At the RPBE level, the (105) surface plane of CePd2In6Sn intermetallic [I4/mmm] shows an E_surf of 0.6 J/m².
According to r²SCAN, Co2Ga3 intermetallic [P-3m1] (remark: the magnetic order is undecided) has a maximum local magnetic moment of 0.72 Bohr magnetons, a μ0M of 0.23 T, an absolute DOS spin polarization at EF of 44 % and a lowest energy among non-FM spin configurations, referenced to FM of 1 meV per magnetic atom.
According to r²SCAN, BaNiAl4 intermetallic [Cmcm] has an incompressibility of 60 GPa.
At the HSE06 level, calcium iridium niobium oxide (Ca7Ir16NbO48) [C2/m] shows a theoretical band gap of 0.5 eV.
According to r²SCAN, a neutral O vacancy in NaLa2IrO6 [P21/c] (O-rich) has a ΔEf of 3.7 eV.
At the r²SCAN level, LiDy2Ir2 [Immm] shows a mass per unit volume of 12.15 g/cm³, an E_compound − E_competing phases of -18 meV atom⁻¹ and a DOS at the Fermi level of 0.35 per eV per atom.
According to r²SCAN, olivine-type Mg2SnSe4 has a mass per unit volume of 4.54 g/cm³, an E_compound − E_competing phases of 7 meV atom⁻¹ and a cohesive energy of the solid of 3.41 eV/atom.
At the r²SCAN level, the (01-15) surface plane of Sm2Co15Ga2 intermetallic [R-3m] shows an E_surf of 2.0 J/m².
According to r2SCAN+rVV10, the (10-4) surface plane of Mn3(PO4)2 [P2_1/c] has an E_surf of 0.7 J/m².
At the HSE06 level, Al2GeO5 [Cmcm] shows a magnetization M of 0.0 Bohr magnetons per atom.
At the PBEsol level, the (101) surface of NbMoB [Cmcm] shows a work function Φ of 4.6 eV.
At the r²SCAN level, scandium molybdenum nitride (Sc3MoN4) [I-43m] shows a max. thickness-shear k² of 0.0 %, a maximum effective transverse piezoelectric coefficient e31,f of 0.00 C/m2 and a (e31,f²/ε)_max of 0.0 GPa.